Within ωB97X-D3(BJ), the precursor complex in the gas-phase ligand metathesis of TaH2F3 with AlH3 giving TaH3F2 and AlH2F (S = 0) is found to have an interatomic distance R(Ta-F) for the bond cleaved during the reaction of 1.87 angstrom, a Mayer bond order of the Ta–F bond broken in the reaction of 1.07, an interatomic distance R(Al-H) for the bond cleaved during the reaction of 1.75 angstrom, a Mayer bond order of the Al–H bond broken in the reaction of 0.37, a d(Ta–H) for the bond formed by the reaction of 1.87 angstrom and a Mayer bond order of the Ta–H bond formed in the reaction of 0.56. Within r2SCAN meta-GGA, the substitutional Ta-F pair (both on Cu sites) in Cu in Fm-3m, cubic (supercell, N_sites = 108) is found to have a Ta–F distance in the lowest-energy configuration found of 2.01 angstrom. the gas-phase insertion reaction of SiHCl with TaF5 giving Ta(SiHClF)F4 was studied in ωB97X-D3(BJ), where its Ta–F bond distance (reacting bond, first reactant) equals 1.85 angstrom, its Ta-F Mayer BO (reacting bond, reactant 1) equals 1.07 and its atomic charge of Ta in the first reactant from Hirshfeld population analysis equals 1.04 e.